formula	case	theory	remark	core-level C 1s binding-energy shift (relative to C bonded to 3 H and C in gaseous HNEtMe) [eV]
(0001) face of low quartz (α-SiO₂), terminated by geminal silanols at 9.7 per nm²	C atom (in C3H10N, which has no bond to the surface; bonded to 3 H and C) of reacted HNEtMe (turned into C3H10N (with H from the slab, with no bond to the surface)), coverage 0.70 per nm²	HSE06 ΔSCF on r2SCAN+rVV10 geometries	not checked against measurements; other products may be lower	0.54